Simulation summary

r²SCAN gives cesium sodium indium chloride (space group #225) a static dielectric constant of 7. PBEsol predicts that GaAl<sub>5</sub>N<sub>6</sub> (space group #156) has a lowest optical phonon at the zone centre (negative if imaginary) of 96.01 cm⁻¹, a mean lattice thermal conductivity at 300 K of 128.9 W/(m K), a lattice thermal conductivity across the c axis at 300 K of 164.5 W/(m K) and a mean lattice thermal conductivity at 300 K with a single isotope of each element of 132.7 W/(m K).